Calculated properties

beta-LiPb (Pm-3m), Ni substituting for Li, 12.5% Ni
functional: DFT (r2SCAN)
remark: doubtful
density of states within about 0.4 eV of the Fermi level: 0.418 states/eV per atom

VPd6Sb (P4/mmm), neutral C interstitial, 32-atom cell
functional: r2SCAN+D3(BJ)-ATM
density of states within about 0.4 eV of the Fermi level: 0.622 states/eV per atom
spin polarisation near the Fermi level: 32.34 %
net spin moment of the cell: 6.58 μB
largest spin moment on one atom: 1.955 μB

Bi₃In₄Au₄Sb (No. 8), neutral Inᵢ defect, 36-atom supercell
functional: hybrid DFT (HSE06)
density of states within about 0.4 eV of the Fermi level: 0.361 states/eV per atom

Ti3TaIn2C2 (P3m1), Zr substituting for Ta, 1 in 4
functional: DFT (PBEsol)
density of states within about 0.4 eV of the Fermi level: 0.378 states/eV per atom

YCo2Ge2 (Cmme)
functional: SG4
density of states within about 0.4 eV of the Fermi level: 0.769 states/eV per atom

Al₂Cu₂Pt (No. 156), neutral V(Pt) defect, 30-atom supercell
functional: hybrid DFT (HSE06)
density of states within about 0.4 eV of the Fermi level: 0.303 states/eV per atom

Nb₃TiC₂N₂ (No. 160)
functional: HSE12s
density of states within about 0.4 eV of the Fermi level: 0.247 states/eV per atom

Mn₄CrW (No. 216), Cu(Cr) defect, 1 out of 4
functional: DFT (PBEsol)
density of states within about 0.4 eV of the Fermi level: 1.269 states/eV per atom
spin polarisation near the Fermi level: -2.04 %
net spin moment of the cell: 1.018 μB
largest spin moment on one atom: 0.540 μB